{"formula": "a-HfO2 with a surface OH coverage of 6.7 per nm²", "case": "reaction Hf(NEtMe)4 → HfC12H32N4(H)* (in which the surface's O-H bond parts, with what it took from the surface in brackets; Hf(NEtMe)4 = tetrakis(ethylmethylamido)hafnium) at a full inhibitor layer of ethanol (bound by EtOH + OH* → C2H5O* + H2O; 5.9 per nm²), less one molecule per cell,, 1.19 nm² cell", "xc": "optB88-vdW//r2SCAN+rVV10", "remark": "not checked against measurements; a product has no bond to the surface, and might desorb; one patch of a glass that a learned potential made", "ΔE, separated reactants → adsorbed products [eV]": -0.82}